{"compound": "Y3Sc2Al3", "space_group": "Immm", "method": "DFT-r2SCAN", "mean imaginary dielectric constant ε₂ due to interband transitions at wavelengths of 800 to 2500 nm": 25}
{"compound": "Y10Ge3Bi3", "space_group": "P-62m", "method": "DFT-r2SCAN", "mean imaginary dielectric constant ε₂ due to interband transitions at wavelengths of 800 to 2500 nm": 17}
{"compound": "Y2Rh5SiB2", "space_group": "P4/mbm", "method": "DFT-r2SCAN", "mean imaginary dielectric constant ε₂ due to interband transitions at wavelengths of 800 to 2500 nm": 31}
{"compound": "W3NiP4", "space_group": "Pm", "method": "DFT-r2SCAN", "mean imaginary dielectric constant ε₂ due to interband transitions at wavelengths of 800 to 2500 nm": 30}